DFT results

rhombohedral La₂PtAl [R3m] / HSE06 / calculated band gap Eg: 0.0 eV
Sr2SeI2 [C2/m] / HSE06+D3 / unit-cell edge length a: 4.576 Å / c lattice constant: 32.67 Å / theoretical density: 4.270 g/cm³ / mean nearest-neighbour distance: 3.204 Å / Se–neighbour distance averaged over the 6 closest atoms: 3.174 Å
orthorhombic plutonium triiodide [Cmcm], 2D form, 2L / rVV10 (remark: doubtful) / work function Φ: 5.5 eV
tetragonal ordered Cd₀.₈Hg₀.₂Se [I4̄m2] / HSEsol / calculated band gap Eg: 1.0 eV